{"compound": "LaRuZn2", "space_group": "Pnma", "method": "r²SCAN", "maximum ρλ over the transport axes [×10⁻¹⁶ Ω m²]": 58.8}
{"compound": "Gd2 Pd6 Si1", "space_group": "R-3m", "method": "r²SCAN", "maximum ρλ over the transport axes [×10⁻¹⁶ Ω m²]": 25.0, "current spin polarization [%]": -1}
{"compound": "Hf1 In4 Pd5", "space_group": "P4/mmm", "method": "r²SCAN", "maximum ρλ over the transport axes [×10⁻¹⁶ Ω m²]": 27.0}
{"compound": "Ge5 Ni3 Pr2", "space_group": "Ibam", "method": "r²SCAN", "maximum ρλ over the transport axes [×10⁻¹⁶ Ω m²]": 37.9}
{"compound": "orthorhombic molybdenum nickel boride", "method": "r²SCAN", "maximum ρλ over the transport axes [×10⁻¹⁶ Ω m²]": 18.5}
{"compound": "Zr3MoMn8", "space_group": "P1", "method": "r²SCAN", "maximum ρλ over the transport axes [×10⁻¹⁶ Ω m²]": 36.7, "current spin polarization [%]": 2}
{"compound": "Ho1 Li1 Sn1", "space_group": "P63mc", "method": "r²SCAN", "maximum ρλ over the transport axes [×10⁻¹⁶ Ω m²]": 70.4}
{"compound": "In3 La1 Ni1", "space_group": "Pnma", "method": "r²SCAN", "maximum ρλ over the transport axes [×10⁻¹⁶ Ω m²]": 54.0}
{"compound": "Ga3 Mg2 Ni2", "space_group": "C2/m", "method": "r²SCAN", "maximum ρλ over the transport axes [×10⁻¹⁶ Ω m²]": 21.9}
{"compound": "TiRhSi", "space_group": "P21/m", "method": "r²SCAN", "maximum ρλ over the transport axes [×10⁻¹⁶ Ω m²]": 54.9}
{"compound": "Nb2 Ta3 W3", "space_group": "Immm", "method": "r²SCAN", "maximum ρλ over the transport axes [×10⁻¹⁶ Ω m²]": 10.3}
{"compound": "Cu1 Rh1 Y1", "space_group": "Cmcm", "method": "r²SCAN", "maximum ρλ over the transport axes [×10⁻¹⁶ Ω m²]": 18.2}
{"compound": "La2 P1 Sr1", "space_group": "R3m", "method": "r²SCAN+rVV10", "maximum ρλ over the transport axes [×10⁻¹⁶ Ω m²]": 83.9, "current spin polarization [%]": -8}
{"compound": "Sb1 Sc6 Se3 Si2", "space_group": "C2/m", "method": "r²SCAN", "maximum ρλ over the transport axes [×10⁻¹⁶ Ω m²]": 40.1}
{"compound": "Ca2 Ir1 N2 Ni1", "space_group": "Pmmm", "method": "r²SCAN", "maximum ρλ over the transport axes [×10⁻¹⁶ Ω m²]": 281}
{"compound": "Ag3 F4", "space_group": "P63/m", "method": "r²SCAN", "maximum ρλ over the transport axes [×10⁻¹⁶ Ω m²]": 646, "current spin polarization [%]": -100}
{"compound": "Ca2 Ga1 Ge3", "space_group": "Cm", "method": "r²SCAN", "maximum ρλ over the transport axes [×10⁻¹⁶ Ω m²]": 26.2}
{"compound": "Be12 Pd1", "space_group": "I4/mmm", "method": "r²SCAN", "maximum ρλ over the transport axes [×10⁻¹⁶ Ω m²]": 25.0}
{"compound": "ordered TiTa2.5Nb0.5", "space_group": "I4/mmm", "method": "r²SCAN", "maximum ρλ over the transport axes [×10⁻¹⁶ Ω m²]": 6.38}
{"compound": "SrCaCuS3", "space_group": "Cmcm", "method": "r²SCAN", "maximum ρλ over the transport axes [×10⁻¹⁶ Ω m²]": 699}
{"compound": "Fe6 Ir1 Ni1", "space_group": "Cmmm", "method": "r²SCAN", "maximum ρλ over the transport axes [×10⁻¹⁶ Ω m²]": 17.0, "current spin polarization [%]": 84}
{"compound": "Pt4 Sr3 Zn7", "space_group": "C2/m", "method": "r²SCAN", "maximum ρλ over the transport axes [×10⁻¹⁶ Ω m²]": 26.2}
{"compound": "Pd5 Ti1 Zn4", "space_group": "P4/mmm", "method": "r²SCAN", "maximum ρλ over the transport axes [×10⁻¹⁶ Ω m²]": 15.5}
{"compound": "Ag3 Cu1 Pd4", "space_group": "I4/mmm", "method": "r²SCAN", "maximum ρλ over the transport axes [×10⁻¹⁶ Ω m²]": 11.6}
{"compound": "Ir9 Ta2 Zr1", "space_group": "P4/mmm", "method": "r²SCAN", "maximum ρλ over the transport axes [×10⁻¹⁶ Ω m²]": 14.9}
{"compound": "La1 Mg3 Y1", "space_group": "Imma", "method": "r²SCAN", "maximum ρλ over the transport axes [×10⁻¹⁶ Ω m²]": 41.8, "current spin polarization [%]": 5}
{"compound": "Am1 B2 Ba2 O6", "space_group": "C2/m", "method": "r²SCAN", "maximum ρλ over the transport axes [×10⁻¹⁶ Ω m²]": 699, "current spin polarization [%]": 99}
{"compound": "Ir2 W1", "space_group": "Cmcm", "method": "r²SCAN", "maximum ρλ over the transport axes [×10⁻¹⁶ Ω m²]": 17.1}
{"compound": "As6 Ni1 Ru1", "space_group": "C2/m", "method": "r²SCAN", "maximum ρλ over the transport axes [×10⁻¹⁶ Ω m²]": 538}
{"compound": "HfNi4Ga3", "space_group": "P4/mmm", "method": "r²SCAN", "maximum ρλ over the transport axes [×10⁻¹⁶ Ω m²]": 10.7}
{"compound": "Ca2 Ir2 Pa1", "space_group": "C2/c", "method": "r²SCAN", "maximum ρλ over the transport axes [×10⁻¹⁶ Ω m²]": 51.8}
{"compound": "Mg1 Pd1 Sn1", "space_group": "Pnma", "method": "r²SCAN", "maximum ρλ over the transport axes [×10⁻¹⁶ Ω m²]": 26.1}